Simulation summary

Pt(CO)* → Pt* + CO* (PtSi(011), b < a < c, Si-terminated, precovered with 15.8 Si nm⁻²), surface cell area 1.58 nm² by harmonic transition-state theory on RPBE//rev-vdW-DF2 (remark: the surface itself rearranges; the search may have missed a lower arrangement of the layer) => log₁₀ of the forward rate constant kf (s⁻¹) at 200 °C -2.2, log₁₀ of the forward rate constant kf (s⁻¹) at 300 °C 0.6, log₁₀ of the forward rate constant kf (s⁻¹) at 400 °C 2.6, log10 of the backward rate constant in site⁻¹ s⁻¹ at 300 °C and unit coverages 10.5
GeSe (amorphous), reaction Ge-Ge + CH3OH → Ge-OCH3 + H-Ge of one molecule with one Ge-Ge bond, lowest identified by screening such bonds by rev-vdW-DF2 on r2SCAN+rVV10 geometries (remark: the same calculation in r2SCAN+rVV10 missed its lab check on reaction energies; a learned potential made the glass) => ΔrE relative to the infinitely separated molecule and glass, negative if exoergic 0.68 eV
step Rh(CH2CHCHCH2)* + O* ⟶ CH2CHCH(CH2)O* + Rh* on the Rh(100) slab by optB88-vdW//rev-vdW-DF2 (remark: the same calculation in rev-vdW-DF2 missed its lab check; an earlier saddle may be higher) => Ea relative to separately adsorbed reactants 1.80 eV
decomposition of (CH3)3CNH2* to CH3C(CH2)(CH3)NH2* + H* over Ir(111) in the presence of coadsorbed cyclopentadienyl (Cp) at 1.9 nm⁻², surface cell area 1.61 nm² by r2SCAN+rVV10//rev-vdW-DF2 (remark: the same calculation in rev-vdW-DF2 missed its lab check on clean surfaces' barriers; the layer has a lower arrangement that the search missed; the clean surface's cell may differ in width) => transition-state destabilisation relative to the clean surface, both energies referenced to the gas (positive = less stable) 0.52 eV
reaction Ni(Me-amd)2* + H* → Ni(Me-amd)* + HMe-amd* on Ni/Si-terminated NiSi(010) (axes b < a < c), HMe-amd: N,N'-dimethylacetamidine, Me-amd: N,N'-dimethylacetamidinate by harmonic transition-state theory on r2SCAN+rVV10//rev-vdW-DF2 (remark: the same calculation in rev-vdW-DF2 missed its lab check on barriers; the surface itself rearranges; only an estimate, as no saddle converged) => log10 of the forward rate constant in s⁻¹ at 200 °C, per site at unit coverages 3.6, log10 of the forward rate constant in s⁻¹ at 300 °C, per site at unit coverages 5.3, log10 of the forward rate constant in s⁻¹ at 400 °C, per site at unit coverages 6.5, log10 of the backward rate constant in site⁻¹ s⁻¹ at 300 °C and unit coverages 0.1
zinc-blende GeSi in F-43m, Ba on Si's site by HSE06 (remark: not converged with the cell's size; a charge may not be stable; unreliable, as a larger cell changes the relaxation energy greatly) => structural relaxation energy after a defect of charge -1 captures a hole 0.20 eV
clean Si(100)-p(2×2) asymmetric-dimer surface after addition of 13.5 Cl/nm², one impact of a neutral 25 eV Ar atom, incident at 90° to the surface plane, undeflected path 1.76 Å from Cl and 1.50 Å from Si, respectively 2.7 and 7.7 Å beneath the highest host atom, depth positive below that atom, target temperature 0 K by r2SCAN molecular dynamics (remark: one trajectory, not a mean) => projectile depth position (t = 38.3 fs) 1.14 Å, projectile depth position (t = 44.9 fs) 1.78 Å, projectile depth position (t = 108.5 fs) 6.61 Å, projectile depth position (t = 257.7 fs) 4.06 Å, projectile depth position (t = 452.7 fs) 0.68 Å, projectile depth position (t = 725.7 fs) -2.70 Å
diffusion of the pair of substitutional Mo and a vacancy on Si sites along the (131) twin boundary in C54 TiSi2, cell setting with a < b < c by RPBE (remark: not checked against measurements) => migration energy barrier in the [10-1] direction 1.60 eV, in-plane migration barrier perpendicular to [10-1] 2.28 eV, lowest-direction migration energy relative to bulk 0.49 eV, migration barrier in the easiest direction minus the bulk's, plus the segregation energy -1.18 eV
Zn on Al's site near the interface of amorphous Al2O3 on amorphous InGa3Zn2O8, 0.2 Å into the amorphous InGa3Zn2O8 from interface 1, at a site bonded to 5 O by HSE06 (remark: one site in one model; a metastable level; the glass itself may hold the carrier; this method missed its lab check) => Et − Ev (0/-1), a-InGa3Zn2O8 0.80 eV, energy from the 0/-1 transition level up to the amorphous InGa3Zn2O8 CBM 2.06 eV, Et − Ev (0/-1), a-Al2O3 0.54 eV, energy from the 0/-1 transition level up to the amorphous Al2O3 CBM 4.90 eV
H3O⁺-assisted hydrolysis of Ti(OH)3–OTi(OH)3 (a cluster mimicking TiO2) at the Ti–O bond in water, hydrolysis reaction, 3 additional explicit waters, etchant concentration 1 mol/L by ωB97M-V/SMD//B3LYP-D4 (remark: this method missed its lab check; the metal has fewer neighbors than in many solids, so may react far more easily than its film; the metal may hold too few waters; ωB97M-V's barriers on metals are below measured ones; forms with a further bridge, which can be much lower, were left out) => Gibbs free energy barrier at 25 °C (largest rise from the reactants or any preceding minimum) 39.9 kJ mol⁻¹
the gas-phase silylation VCl4 + SiH2Cl2 → V(SiHCl2)Cl3 + HCl by PW6B95-D3(BJ)//ωB97X-D3(BJ) (remark: not checked against measurements) => molar reaction enthalpy ΔrH at T = 298 K 100.5 kJ mol⁻¹
orthorhombic Hf0.5Zr0.5O2(100) slab supported on non-crystalline Al2O3, O atom (bonded to 2 Al at 1.85 to 1.94 Å, 1 Hf at 2.29 Å and 1 Zr at 2.34 Å; 2.4 Å from the defect's centre; 0.3 Å into the amorphous Al2O3 from the interface) at an O vacancy (charge 0; at the interface) in a stack by HSE06 ΔSCF (remark: atoms' shifts narrowly missed their lab check; one small model of the interface; the alloy is an ordered stand-in) => defect-induced shift in the O 1s binding energy of the same atom -0.01 eV
elementary step Ru(cyclo[C(CHCH3)CHCHCHCHCH])(CH2CHCHCH2)(ads) → Ru(CH2CHCHCH2)(ads) + cyclo[C(CHCH3)CHCHCHCHCH](ads) on the Ru(0001) surface by harmonic transition-state theory on optB88-vdW//rev-vdW-DF2 (remark: the same calculation in rev-vdW-DF2 missed its lab check on barriers; an adsorbate's ring lies on the surface, and has nearly left its metal; the saddle has no imaginary mode on a rigid slab; the barrier may be too low, as DFT didn't follow the whole path) => log₁₀ of the forward rate constant kf (s⁻¹) at 200 °C 8.5, log₁₀ of the forward rate constant kf (s⁻¹) at 300 °C 9.3, log₁₀ of the forward rate constant kf (s⁻¹) at 400 °C 9.9
heavily bismuth-doped In2O3 (Ia-3) with 6.25% indium-site substitution (1.9×10²¹ cm⁻³), ordered neutral dopants, site CN = 6 (O neighbors), undoped-host lattice (r2SCAN), site sym. -3, w/o SOC by r2SCAN (remark: not checked against measurements; another form is close in energy, and other methods may prefer it) => doping shift ΔEv of the lowest-energy component of the split VB edge -0.086 eV, spectral weight of the lowest sublevel of the split valence band edge 54 %, ΔE on doping of the 2nd-lowest split VBM level -0.007 eV, spectral weight of the second-lowest sublevel of the split valence band edge 40 %
gas-phase abstraction Nb((CH3)3CN)(N(CH3)2)3 + OH → Nb((CH3)3CN)(CH3NCH2)(N(CH3)2)2 + H2O by PW6B95-D3(BJ)//ωB97X-D3(BJ) (remark: the same calculation in ωB97M-V missed its lab check on transition metals' reaction enthalpies) => molar reaction enthalpy ΔrH at T = 298 K -123.1 kJ mol⁻¹
hexagonal SiC in P63mc, hexagonal, interstitial boron at the basal 90° Shockley partial with an silicon core, 4H polytype, Burgers vector 1/3⟨1-100⟩, line along ⟨11-20⟩, glide plane (0001), core structure: glide set, with the single-period reconstruction, one defect per 12.3 Å of line by HSE06 on r2SCAN geometries (remark: not checked against measurements) => most stable charge state at the dislocation core with the Fermi level at mid-gap 1 e, ground-state charge of the defect in bulk material away from the dislocation, EF at the middle of the band gap 1 e, +1/0 charge-state transition energy at the dislocation core, referenced to the bulk valence band edge 1.59 eV, 0/-1 charge-state transition energy at the dislocation core, referenced to the bulk valence band edge 1.89 eV, charge transition level ε(+3/+2) in the bulk, relative to the VBM 1.02 eV, charge transition level ε(+2/+1) in the bulk, relative to the VBM 1.48 eV